Calculated properties

Formula, Case, Method, Remark, Result
(101)-oriented alpha-cristobalite SiO2 with 4.9 Q3 Si-OH surface sites per nm², "band of the torsion of OH bonded to Si (one mode per cell) at the reacting site before the step Hf-O-H* + GaMe3 → Hf-O-GaMe2* + CH4 (earlier: HfCl4 binds at O-H and loses Cl as HCl, then H2O replaces the grafted group's Cl with OH, releasing HCl (three times)), cell area 1.6 nm²", DFT-PBEsol, "not checked against measurements; rough, from few k-points", IR band intensity per simulation cell (sum over both field directions parallel to the surface) 77 km/mol
pristine Ru(0001) slab, "band of the rock of CH3 bonded to C (the highest in wavenumber of 4 such; one mode per cell) at the reacting site after the step AlMe2(OiPr) → AlMe(OiPr)* + Me*, cell area 1.0 nm²", r²SCAN+rVV10, not checked against measurements; the product may have lower forms, "integrated IR absorption intensity per cell, polarised along the surface normal 1.6 km/mol"
"hydroxylated α-Al2O3(0001), with 15.3 bridging OH per nm²", "band of the O-H stretch of weakly hydrogen-bonded OH bonded to two Al (2 modes per cell) at the reacting site after the step O-H* + HfCl4 → O-HfCl3* + HCl, 1.4 nm² cell", DFT-PBEsol, not checked against measurements; the product may have lower forms, "integrated IR absorption intensity per cell, polarised along the surface normal 230 km/mol"
"β-Si3N4(0001) (NH2: 6.0 nm⁻², NH: 6.0 nm⁻²)", "band of the Hf-N stretch of NH2 bonded to Hf (the lower in wavenumber of 2 such; one mode per cell) at the reacting site before the step N-HfCl(NH2)2* + NH3 → N-Hf(NH2)3* + HCl (earlier: HfCl4 binds at N-H and loses Cl as HCl, then NH3 replaces the grafted group's Cl with NH2, releasing HCl (twice)), cell area 1.5 nm²", r²SCAN+rVV10, "not checked against measurements; less sure, as it couples to atoms that were held", "integrated IR absorption intensity per cell, polarised along the surface normal 2.1 km/mol"
bare monoclinic HfO2 (-111) slab, "band of the symmetric Hf-F stretch of F bonded to two Hf (mixed with the Hf-F stretch of F bonded to Hf and Mo; one mode per cell) at the reacting site after the step MoF6 → MoF5* + F*, cell area 1.3 nm²", rev-vdW-DF2, "not checked against measurements; other bonds also changed, which the equation doesn't show; the product may have lower forms; less sure, as it couples to atoms that were held", "integrated IR absorption intensity per cell, polarised along the surface normal 6.0 km/mol"
"Ge(100)-(2×1) with coadsorbed SH and H (one pair per dimer, all SH along one edge of the dimer row)", "band of the bend of SH bonded to Ge (2 modes per cell) at the reacting site before the step S-H* + MoO2Cl2 → S-MoO2Cl* + HCl, cell area 1.3 nm²", r²SCAN+rVV10, not checked against measurements, "integrated IR absorption intensity per cell, polarised along the surface normal 2.0 km/mol"
"Si0.5Ge0.5(100) bearing OH at the Si end and H at the Ge end of each dimer, zigzagging along the dimer row", "band of the Si-O stretch of O bonded to Hf and Si (mixed with the Hf-O stretch of O bonded to Hf and Si; one mode per cell) at the reacting site after the step O-H* + HfCl4 → O-HfCl3* + HCl, cell area 1.2 nm²", rev-vdW-DF2, not checked against measurements; one random arrangement of the alloy; the product may have lower forms, "integrated IR absorption intensity per cell, polarised along the surface normal 270 km/mol"
a-InGaZnO4 surface at a coverage of 6.9 OH/nm², "band of the Ga-O stretch of OH bonded to Ga (one mode per cell) at the reacting site before the step O-SiH2(NHtBu)* + H2O → O-SiH2(OH)* + tBuNH2 (earlier: SiH2(NHtBu)2 binds at O-H and loses NHtBu as tBuNH2), cell area 1.2 nm²", DFT-PBEsol, "not checked against measurements; one small patch, and a learned potential made the glass; rough, from few k-points", IR band intensity per simulation cell (sum over both field directions parallel to the surface) 140 km/mol
pristine Al(111) slab, "band of the antisymmetric Mo-C stretch of C bonded to Mo and O (3 modes per cell) at the reacting site after the step Mo(CO)6 → Mo(CO)5* + CO*, cell area 1.1 nm²", rev-vdW-DF2, not checked against measurements; the product may have lower forms, "integrated IR absorption intensity per cell, polarised along the surface normal 0.0 km/mol"
pristine Mo(110) slab, "band of the bend of CH bonded to two C and Mo (the 5th highest in wavenumber of 6 such; one mode per cell) at the reacting site after the step aniline → NHPh* + H* (aniline dissociates at a bond to H), cell area 1.1 nm²", rev-vdW-DF2, not checked against measurements; the product may have lower forms, "integrated IR absorption intensity per cell, polarised along the surface normal 2.4 km/mol"
pristine Ir(111) slab, "band of the bend of CH bonded to two C and Ir (mixed with the C-C stretch of CH bonded to two C and Ir; the 2nd highest in wavenumber of 5 such; 2 modes per cell) at the reacting site before the step C5H5* + H* → CpH (earlier: CpH dissociates at a bond to H), cell area 1.0 nm²", r²SCAN+rVV10, not checked against measurements, "integrated IR absorption intensity per cell, polarised along the surface normal 0.0 km/mol"
pristine W(110) slab, "band of the bend of CH bonded to two C and Ru (the 6th highest in wavenumber of 6 such; 3 modes per cell) at the reacting site after the step RuCp2 → Ru(C5H5)* + C5H5*, cell area 1.1 nm²", r²SCAN+rVV10, not checked against measurements; the product may have lower forms, "integrated IR absorption intensity per cell, polarised along the surface normal 57 km/mol"
"Si(100)-(2×1), with one H on each dimer atom", "band of the rock of CH3 bonded to O (mixed with the O-C stretch of CH3 bonded to O; 7 modes per cell) at the reacting site after the step Si-H* + Hf(OMe)4 → Si-Hf(OMe)3* + MeOH, 1.2 nm² cell", rev-vdW-DF2, not checked against measurements; the product may have lower forms, "integrated IR absorption intensity per cell, polarised along the surface normal 6.1 km/mol"
bare Rh(111), "band of the symmetric C-H stretch of CH3 bonded to C (the higher in wavenumber of 2 such; one mode per cell) at the reacting site after the step ZnEt2 → ZnEt* + Et*, 1.0 nm² cell", r²SCAN+rVV10, not checked against measurements; the product may have lower forms, "integrated IR absorption intensity per cell, polarised along the surface normal 0.2 km/mol"
"hydroxylated monoclinic ZrO2(001), with 7.5 bridging OH per nm²", "band of the rock of CH3 bonded to Si (mixed with the antisymmetric Si-C stretch of CH3 bonded to Si; the 2nd highest in wavenumber of 3 such; 2 modes per cell) at the reacting site after the step O-H* + SiMe3(NMe2) → O-SiMe3* + HNMe2, 1.1 nm² cell", DFT-PBEsol, not checked against measurements; the product may have lower forms, "integrated IR absorption intensity per cell, polarised along the surface normal 11 km/mol"
diamond(111) with one C–H bond at each surface C atom, "band of the rock of CH3 bonded to N (mixed with the antisymmetric N-C stretch of CH3 bonded to N; the 3rd highest in wavenumber of 4 such; 6 modes per cell) at the reacting site after the step C-H* + Hf(NMe2)4 → C-Hf(NMe2)3* + HNMe2, cell area 0.9 nm²", rev-vdW-DF2, not checked against measurements; the product may have lower forms, "integrated IR absorption intensity per cell, polarised along the surface normal 1.1 km/mol"